1. NbSeBr (R3m): r2SCAN+D4 average in-plane electron effective mass 0.90 m_e